First-principles data

V4Mo2O13 (P1) by Meep, on r2SCAN+U with the gap of HSE06 → extinction ratio of the wire-grid polariser at a wavelength of 365 nm 4.9 dB, transmittance of the wire-grid polariser at a wavelength of 365 nm 79 %
LaGeBi (Cmcm) by phonons alone in PBEsol, at 300 K, with spin-orbit coupling → phonon contribution to the electrical resistivity at 300 K, including spin-orbit effects 29.03 uOhm cm, electron mean free path λ at 300 K (with SOC) 8.7 nm
KSrNb₂O₆F (Ima2), temperature: 300 by HSE06 → κL along the highest-κL direction (BTE, HSE06, 300 K) 2.53 W m-1 K-1, average isotopically pure lattice thermal conductivity at 300 K (BTE, HSE06) 2.05 W m-1 K-1, relative weight of the four-phonon channel in the scattering of phonons that carry heat, from HSE06-based Boltzmann transport at 300 K 13.8 %, thermal-conductivity-weighted median phonon mean free path at 300 K from HSE06 BTE calculations 3.4 nm, BTE-calculated a-axis lattice thermal conductivity κL at T = 300 K at the HSE06 level 2.53 W m-1 K-1, phononic thermal conductivity κph parallel to the crystallographic b axis at 300 K from the BTE at the HSE06 level 1.91 W m-1 K-1
Ni₄Al₃Ge (R3) by r²SCAN → magnetization M 0.00 μ_B/atom
Sr2Pd3Bi5 (Cmc21) by r2SCAN+rVV10 → atomic volume 25.9 Å³ per atom
DyAuIn₂ (I4/mmm) by anisotropic Eliashberg theory in r2SCAN → superconducting transition temperature from anisotropic Eliashberg theory with the r2SCAN functional 0.1 K
Cu₂MgSiSeS₃(110) surface (Pmn2₁) by r²SCAN → γ_surf 0.34 J/m²
ordered Y₂Te₀.₅S₂.₅ (C2/m) by r²SCAN → B0 41 GPa
NiVO₄ (Cmcm) by r2SCAN+U → D_calc 4.30 g cm⁻³
FeCoP(001) surface (Pnma) by r²SCAN → workfunction 4.48 eV
zinc-blende BeSe (F-43m) by r²SCAN → phononic thermal conductivity κph parallel to the crystallographic a axis at 300 K from the BTE at the r2SCAN level 100.19 W m-1 K-1, component of the lattice thermal conductivity tensor along b at 300 K (DFT-r2SCAN, BTE) 100.19 W m-1 K-1, phonon thermal conductivity along the c axis at 300 K from r2SCAN Boltzmann transport calculations 100.19 W m-1 K-1, MFP below which phonons contribute 50% of κ_lat at 300 K (r²SCAN, BTE) 124.2 nm, isotopically pure average lattice thermal conductivity at 300 K (r2SCAN, BTE) 239.99 W m-1 K-1, r2SCAN BTE 4ph share of heat-carrying phonon scattering at T = 300 K 8.0 %
double perovskite Ba₂MnWO₆ (Fm-3m), temperature: 300 by Boltzmann equation in the hybrid HSE06 → average phonon broadening relative to mode frequency at 300 K from the BTE with the HSE06 hybrid functional 2.47 %, off-diagonal share of the lattice thermal conductivity at 300 K in an HSE06 BTE calculation 8.86 %
Ce₃Pt₃Bi₄ (I-43d) by r²SCAN → enthalpy of formation -0.97 eV per atom
Ti₂Rh₃ (I4/mmm) by r2SCAN with the coupling to phonons → Sommerfeld constant from r2SCAN with any spin-orbit coupling correction included 15.21 mJ/(mol K²)
Cs₇O₂I₃ (Cmmm), start: HSE06 by G0W0 from HSE06 (with r2SCAN's spin-orbit coupling added) → minimum direct G0W0 band gap with spin-orbit coupling (HSE06 starting point) 2.92 eV, G0W0+SOC offset of the lowest direct gap above the band gap (HSE06 starting point) 0.00 eV
sulvanite-type Cu₃VTe₄ by r2SCAN+rVV10 → D_calc 6.25 g cm⁻³, energy relative to competing phases -26 meV per atom, E_coh 3.69 eV per atom
CsTlCaO₃ (C2/c), temperature: 300 by r²SCAN → phonon thermal conductivity along the c axis at 300 K from r2SCAN Boltzmann transport calculations 3.84 W m-1 K-1
K2PtCl6-type Cs₂TcCl₆ by HSE06 → calculated min. direct gap 3.35 eV
ordered Ga₀.₅Al₀.₅N (I-42d) by HSE06+D3 → magnetization M 0.00 μ_B/atom
OsAs₁₂O₂₀ (I23) by r²SCAN → conduction-band density of states effective mass 3.33 m0, density of states effective mass of holes mdh 8.44 m0, closest approach in energy of the next band to the lowest conduction band in the vicinity of the CBM 0.13 eV, lightest principal electron mass 3.13 m0, effective electron mass mn* in the direction of largest mass 3.13 m0, splitting between the spin-up and spin-down conduction band minima 0.00 eV
M-type LuTaO₄ (C2/c) by r²SCAN → enthalpy of formation -3.52 eV per atom
Sr₇W₄O₁₉ (C2/m) by HSE06 → calculated energy gap 4.24 eV
HfV₂O₆ (Pbcn) by r2SCAN+U → magnetization M 0.22 μ_B/atom
Tl2O3 (R-3c) by r²SCAN (remark: without scattering by electrons) → phononic thermal conductivity κph parallel to the crystallographic a axis at 300 K from the BTE at the r2SCAN level 7.01 W m-1 K-1, component of the lattice thermal conductivity tensor along b at 300 K (DFT-r2SCAN, BTE) 7.01 W m-1 K-1, phonon thermal conductivity along the c axis at 300 K from r2SCAN Boltzmann transport calculations 6.07 W m-1 K-1, isotopically pure average lattice thermal conductivity at 300 K (r2SCAN, BTE) 6.70 W m-1 K-1, phonon thermal conductivity κph in the direction where it is highest, from the Boltzmann equation with r2SCAN at 300 K 7.01 W m-1 K-1
AgCu2AsTe4 (I-42m), (102) surface by r2SCAN+rVV10 → workfunction 5.27 eV
Sc₂Se₃ (Fddd) by r2SCAN+rVV10 → elastic shear modulus 37 GPa, elastic modulus 91 GPa
ZrNi5B2 (Immm) by anisotropic Eliashberg theory in r2SCAN → r2SCAN superconducting critical temperature from the anisotropic Eliashberg equations with any spin–orbit coupling (SOC) correction applied 0.0 K
OsSbTe (P21/c) by r²SCAN → atomic volume 22.5 Å³ per atom
YPdPt₄ (F-43m) by r²SCAN → atomic volume 17.5 Å³ per atom
Y₃Rh₂Au₃ (P-62m) by r²SCAN → enthalpy of formation -0.88 eV per atom
spinel CdSc₂S₄(311) surface by r²SCAN → γ_surf 0.74 J/m²
TiW7 (Im-3m) by r²SCAN → B0 295 GPa